| Formula | Space group | Case | Functional | Remark | Result |
|---|---|---|---|---|---|
| hydroxylated α-Al2O3(0001), with 15.3 bridging OH per nm² | - | band of the O-H stretch of OH bonded to two Al (the lower in wavenumber of 2 such; 7 modes per cell), 1.4 nm² cell | rev-vdW-DF2 | such values missed their lab check in r2SCAN+rVV10 | harmonic wavenumber (intensity-weighted mean) 3672 cm-1 |
| rutile TiO2 with 2 Al for Ti and 1 O vacancy in 16 formula units | - | lowest arrangement found, (101) film at -2% biaxial strain, space group P1, the ideal rutile cell's axes, single domain at 0 K and fixed strain | r²SCAN+rVV10 with PBEsol's Born charges and ε∞ | this method missed its lab check; the rutile cell can't hold a distortion that may lower it; functionals disagree over twofold along one direction; for one orientation of the dopants; the cell is polar, so this may be a frozen ferroelectric's response; undoped rutile TiO2 comes out much too soft | lowest principal static permittivity 55.9; middle principal static permittivity 79.6; highest principal static permittivity 273 |
| β-Si₃N₄(0001) with 6.0 × 10¹⁴ F/cm² and 6.0 × 10¹⁴ NH/cm² | - | etch step (*N)2(*NH)SiF + CH3F(g) → (*N)2SiF2 + *NH(CH3) (CH3F breaking the Si-N back bond (to *NH)), 1.50 nm² cell | r²SCAN+rVV10 | one edge is a state of the slab's back | highest occupied level of the slab (before the step, relative to vacuum) -6.26 eV; lowest unoccupied level of the slab (before the step, relative to vacuum) -1.67 eV |
| pristine Cu(111) | - | reaction SiPh(OMe)3 → SiPh(OMe)2* + OMe* (SiPh(OMe)3 = trimethoxy(phenyl)silane), 1.48 nm² cell | r²SCAN+rVV10 | - | Bader charge of the reacting Cu atom at the transition state -0.16 e; Bader charge of the reacting Si atom at the transition state 2.46 e; Bader charge of the reacting O atom at the transition state -1.17 e |
| gas-phase reaction e + SF₃ → SF₂ + F⁺ + 2e | - | - | r²SCAN-D4//ωB97X-D3(BJ) | not checked against measurements | thermochemical threshold energy at 0 K 20.40 eV |
| amorphous HfO₂ with 6.7 OH/nm² | - | reaction Hf(NEtMe)4 → HfC12H32N4(H)* (in which the surface's O-H bond parts, with what it took from the surface in brackets; Hf(NEtMe)4 = tetrakis(ethylmethylamido)hafnium) at a full inhibitor layer of (dimethylamino)trimethylsilane (bound by SiMe3(NMe2) + H* → SiC3H9* + C2H7N; 2.5 per nm²), 1.19 nm² cell, gas at 10 Pa | transition-state theory on r²SCAN+rVV10 | not checked against measurements; a product has no bond to the surface, and might desorb; an unconfirmed saddle; one patch of a glass that a learned potential made; the product can fall back, so it assumes a further step that takes 1 s; with estimated vibrations | log10 of the net rate per site in s⁻¹, ignoring competing reactions (150 °C) -13.6; log10 of the net rate per site in s⁻¹, ignoring competing reactions (250 °C) -14.9; log10 of the net rate per site in s⁻¹, ignoring competing reactions (350 °C) -15.8 |
| a-InGaZnO₄ | - | Ga atom (with a share of the trapped electrons; neighbours O at 1.89, 1.96 and 1.96 Å; nearest metal Ga at 2.51 Å; 1.84 Å from the defect) at an O vacancy (charge 0; the missing O was bonded to 1 In and 2 Ga; nearest metals Ga at 1.6 Å, Ga at 1.8 Å, In at 2.3 Å, Zn at 2.9 Å and Zn at 3.0 Å) | r²SCAN ΔSCF | not checked against measurements; a learned potential made the glass | core-level Ga 2p binding-energy shift (relative to its element's mean in the defect-free film) -0.26 eV |
| bare TiN(100) | - | 1,2-ethanedithiol adsorbed, 1.16 nm² cell, gas at 10 Pa | transition-state theory on optB88-vdW//r²SCAN+rVV10 | not checked against measurements; its electronic state is in doubt | log10 of the equilibrium fractional coverage by the intact molecule, ignoring reactions (250 °C) -2.3 |
| amorphous In-Ga-Zn-O (In:Ga:Zn = 1:4:1) | - | Ga atom (with a share of the trapped electrons; neighbours O at 1.90, 1.90 and 1.91 Å; nearest metal Ga at 2.46 Å; 1.57 Å from the defect) at an O vacancy (charge 0; the missing O was bonded to 1 In and 2 Ga; nearest metals Ga at 1.3 Å, Ga at 1.6 Å, In at 2.2 Å, In at 3.4 Å and Ga at 3.4 Å) | r²SCAN ΔSCF | not checked against measurements; a learned potential made the glass | core-level Ga 2p binding-energy shift (relative to its element's mean in the defect-free film) -0.24 eV |
| slab model of the tetragonal ZrO₂ (112) surface (P42/nmc, free-standing, 8 cation layers) | - | indexed on a 3.6 × 3.6 × 5.2 Å cell, bare | HSE06 on r²SCAN+rVV10 geometries | not checked against measurements; it may have no barrier to the lower form; only metastable; the k-mesh can miss a band edge | electron affinity (from the bulk band edge, mean of both faces) 1.19 eV |
| reaction RhH(PF3)4(g) + Al(N(CH3)2)3(g) → RhAl(s) + 4 PF3(g) + 3 CH3NCH2(g) + 2 H2(g) | - | - | ωB97M-V with measured sublimation enthalpies and rev-vdW-DF2's formation energy of the solid | this method missed its lab check | reaction enthalpy at 298 K 3.61 eV |
| the gas-phase ion-pair formation e⁻ + Ni(C2H4)(CO) → Ni(C2H4)⁻ + CO⁺ + e⁻ | - | - | B2GP-PLYP-D3(BJ)//ωB97X-D3(BJ) | not checked against measurements; the double hybrid and the other functionals disagree | thermochemical threshold energy at 0 K 16.67 eV |
| product complex of the gas-phase protolysis Ti(N(CH3)2)4 + NH3 → Ti(N(CH3)2)3(NH2) + HN(CH3)2 | - | singlet | r²SCAN-D4//ωB97X-D3(BJ) | not checked against measurements | enthalpy at 298 K relative to the separated reactants -20.8 kJ/mol |
| surface reaction Mo(CH₂CHCH₂)* + O* ⟶ Mo(CH₂CCH₂)* + OH* on the Mo(321) slab | - | - | rev-vdW-DF2 | this method missed its lab check | activation barrier from the separately adsorbed reactants 1.55 eV |
| TiC | Fm-3m | Ni migration by the vacancy mechanism, on C's site, paired with a vacancy of C, rich limits set by the pure elements or spontaneous vacancies, ignoring other compounds | DFT (r2SCAN) | this method missed its lab check; diffusion in real samples may be far faster | activation energy of diffusion with equilibrium vacancies (Ti-rich) 2.15 eV; activation energy of diffusion with equilibrium vacancies (C-rich) 2.94 eV |
| the reaction MoOI2* → MoI2* + O* on Si-terminated tetragonal MoSi2(112) | - | - | RPBE//rev-vdW-DF2 | this method puts whole depositions too far uphill | reaction energy (each species adsorbed separately) -0.72 eV |
| carbon–gallium neutral-atom pair in isolation | - | lowest electronic state found, classical scattering by the repulsive part of the potential, by centre-of-mass energy | scalar-relativistic r²SCAN | not checked against measurements | momentum-transfer cross section (at 100 eV) 2.11 Å²; momentum-transfer cross section (at 300 eV) 1.15 Å²; momentum-transfer cross section (at 1000 eV) 0.547 Å²; momentum-transfer cross section (at 3000 eV) 0.226 Å² |
| CH₂CHC(O)CHC(a) → CHCHC(O)CHC(a) + H(a) on the Ru(0001) facet | - | - | harmonic transition-state theory on rev-vdW-DF2 | this method missed its lab check on barriers | log10 of the forward rate constant in s⁻¹ (200 °C) 9.7; log10 of the forward rate constant in s⁻¹ (300 °C) 10.2; log10 of the forward rate constant in s⁻¹ (400 °C) 10.6; log10 of the backward rate constant in s⁻¹ (300 °C, per site at unit coverages) 7.2 |
| one N atom replacing one O atom in amorphous In-Ga oxide (In:Ga atomic ratio 1:1) | - | at an O site originally bonded to Ga at 1.83 Å, In at 2.09 Å, In at 2.10 Å, Fermi level at the conduction band minimum, against ½N2 and ½O2 | hybrid DFT (HSE06) | a learned potential made the glass; not checked against measurements, and a related check on crystals missed; one site in one model | formation energy (charge -1) 4.24 eV |
| AsH3 adsorbed on bare NiSi(010), in the setting Pnma, whose b is the shortest axis | - | coverage 0.89 per nm², intact | rev-vdW-DF2 | may include a relaxation of the slab itself; the thin slab distorts; the surface is metastable, as it has a lower form; at best metastable, as a reacted form is lower in r2SCAN+rVV10 | shortest bond from adsorbate As to surface Ni 2.35 Å |
| gaseous Ta(NEt2)⁺ | - | quartet, rearranged, cation of: (diethylamido)tantalum | PBE0-D3(BJ)//ωB97X-D3(BJ) | the doublet is spin-contaminated, so the true gap may differ much; a ground state's spin is unsure | electronic energy of the doublet relative to the quartet 0.29 eV |
| interstitial O in amorphous In-Ga-O with an In/Ga atomic ratio of 3/1 | - | at a site where it rests at charge 0 as a peroxide ion, with O bonded to In at 2.13 Å, In at 2.32 Å, In at 2.38 Å, and O bonded to In at 2.14 Å, In at 2.15 Å, Fermi level at the conduction band minimum, against ½O2 | DD-PBE0 | a learned potential made the glass; not checked against measurements, and a related check on crystals missed; one site in one model | formation energy (charge 0) 1.22 eV |
| reaction AlH₂I(a) → AlH₂(a) + I(a) on Al-terminated γ-TiAl(110) | - | - | harmonic transition-state theory on RPBE//rev-vdW-DF2 | - | log10 of the backward rate constant in s⁻¹ (300 °C, per site at unit coverages) 11.7; log10 of the reaction probability per collision from the gas (300 °C) 0.0 |
| vacuum-separated Hf₀.₅Zr₀.₅O₂ (100) slab containing 4 cation planes and constructed from the non-centrosymmetric orthorhombic structure (space group Pca2_1) | - | polar axis c, Hf and Zr in alternate planes, with 2 H2O taken up on each face per 26 Å² cell | LDA on r²SCAN+rVV10 geometries | not checked against measurements | energy relative to the bulk monoclinic (P21/c) phase and free H2O at 0 K -125.8 meV per cation; energy of the crystal that it was cut from relative to the bulk monoclinic (P21/c) phase 43.3 meV per cation |
| amorphous fluorinated silicon oxide (SiOF) with 7 at.% fluorine (simulation cell Si₃₆F₈O₆₈) | - | reaction Si-O + H2 → Si-H + H-O of one molecule with one Si-O bond, at one 1.62 Å bond picked as typical, with the attacked Si bonded to 4 O, and the leaving O to 2 Si at an angle of 142° to the bond | r²SCAN+rVV10 | this method missed its lab check on reaction energies; the glass is a bond-switching model | reaction energy (from the free gas and the empty glass, negative if favourable) 1.16 eV |
| tetragonal (P42/nmc) ZrO2 with Ba on 3.12% of the cation sites and compensating vacancies on 1.56% of the O sites | - | stress-free, one quasi-random Zr31BaO63 cell | HSE06 on r²SCAN+rVV10 geometries | not checked against measurements | highest filled level relative to the polar Pca21 phase's (aligned at the anions) -0.03 eV; lowest empty level relative to the polar Pca21 phase's (aligned at the anions) 0.21 eV |
| hydroxylated α-cristobalite SiO₂(101) with 4.9 single silanols per nm² | - | etch step (*O)2SiF2 + HF(g) → (*O)SiF3 + *OH (HF breaking the Si-O back bond, with a neighbouring group of the surface as the proton's relay; once the site has reacted with 1 HF), 1.63 nm² cell | transition-state theory on r²SCAN+rVV10 | this method missed its lab check on barriers | log10 of the rate of crossing the barrier in s⁻¹ (from the gas at 1 Torr, per free site, 25 °C) -15.4; log10 of the rate of crossing the barrier in s⁻¹ (from the gas at 1 Torr, per free site, 250 °C) -8.4; log10 of the rate of crossing the barrier in s⁻¹ (from the gas at 1 Torr, per free site, 600 °C) -4.7; log10 of the rate constant of crossing the barrier in s⁻¹ (from the adsorbed state, 25 °C) -14.6; log10 of the rate constant of crossing the barrier in s⁻¹ (from the adsorbed state, 250 °C) -3.5; log10 of the rate constant of crossing the barrier in s⁻¹ (from the adsorbed state, 600 °C) 2.4 |
| an isolated pair of neutral C and Cr atoms | - | lowest electronic state found, classical scattering by the repulsive part of the potential, by centre-of-mass energy | scalar-relativistic MP2 | not checked against measurements | momentum-transfer cross section (at 100 eV) 1.83 Å²; momentum-transfer cross section (at 300 eV) 1.07 Å²; momentum-transfer cross section (at 1000 eV) 0.482 Å²; momentum-transfer cross section (at 3000 eV) 0.194 Å² |
| gas-phase ligand exchange Cu(iPr-amd) + Al(CH3)2Cl → CuCl + Al(iPr-amd)(CH3)2 | - | iPr-amd: N,N'-diisopropylacetamidinate | PBE0-D3(BJ)//ωB97X-D3(BJ) | not checked against measurements | transition-state enthalpy at 298 K (relative to the separated reactants, singlet path, step 2 of 2) -215.5 kJ/mol |
| surface reaction Rh(CH₂CHCH₂)(ads) → Rh(ads) + CH₂CHCH₂(ads) on Rh(111) (O precoverage 11.9 nm⁻²) | - | 1.01 nm² cell | rev-vdW-DF2 | the barrier may be too high, as the path starts above the reactants' lowest state; the layer rearranges into a higher form than its reference, and a lower one may exist | Rh-C distance in the transition state (breaking bond) 3.60 Å; magnitude of the transition state's imaginary frequency (rigid slab) 43 cm-1; net Bader charge on the adsorbate in the transition state 0.84 e; zero-point correction to the forward barrier -0.02 eV |
| Al self-adatom on Al(111) with 25 at.% Zn in the outermost layer | - | - | transition-state theory on PBEsol with r²SCAN+rVV10's prefactor | not checked against measurements; the added element's arrangement is assumed; the prefactor is assumed, and may be tenfold off | rate per path of exchange with a surface atom (25 °C) 2.4e+07 s⁻¹; rate per path of exchange with a surface atom (100 °C) 2.6e+08 s⁻¹; rate per path of exchange with a surface atom (250 °C) 4.1e+09 s⁻¹; rate per path of exchange with a surface atom (400 °C) 1.9e+10 s⁻¹ |
| surface reaction WO₂Cl₂_ads + Si_ads → WO₂Cl_ads + SiCl_ads on Si-terminated tetragonal WSi₂(112) | - | - | harmonic transition-state theory on optB88-vdW//rev-vdW-DF2 | the same calculation in rev-vdW-DF2 missed its lab check on barriers; the surface itself rearranges | log10 of the forward rate constant in s⁻¹ (200 °C, per site at unit coverages) 4.7; log10 of the forward rate constant in s⁻¹ (300 °C, per site at unit coverages) 6.2; log10 of the forward rate constant in s⁻¹ (400 °C, per site at unit coverages) 7.2; log10 of the backward rate constant in s⁻¹ (300 °C, per site at unit coverages) 3.9 |